## rhombohedral Y2Mg2In in R-3m
DFT (r2SCAN) results
electrons per atom (filled shells, Y 4d): 2.2
band centre from the Fermi level (filled shells, Y 4d): -1.18 eV
electrons per atom (filled shells, In 5s): 1.3
band centre from the Fermi level (filled shells, In 5s): -5.50 eV
electrons per atom (filled shells, In 5p): 2.9
band centre from the Fermi level (filled shells, In 5p): -1.72 eV